First-principles data

* melt-quenched amorphous O0.7143Ta0.2857, point defect Yb_Ta, mean across sites: hybrid DFT (HSE06) (remark: this method failed its lab check; a learned potential made the glass) (0/−1) level relative to the valence band maximum 1.82 eV, (0/−1) level's depth below the conduction band minimum 3.06 eV, (−1/−2) level relative to the valence band maximum 1.30 eV, (−1/−2) level's depth below the conduction band minimum 3.59 eV, (0/−2) level relative to the valence band maximum 1.56 eV, (0/−2) level's depth below the conduction band minimum 3.33 eV
* melt-quenched amorphous Al0.5N0.5, point defect S_N, mean across sites: hybrid DFT (HSE06) (remark: this method failed its lab check in oxides; a learned potential made the glass; the carrier often lies away from the defect) (+2/+1) level relative to the valence band maximum 0.19 eV, (+2/+1) level's depth below the conduction band minimum 3.33 eV, (+1/0) level relative to the valence band maximum 2.94 eV, (+1/0) level's depth below the conduction band minimum 0.58 eV, (0/−1) level relative to the valence band maximum 2.89 eV, (0/−1) level's depth below the conduction band minimum 0.63 eV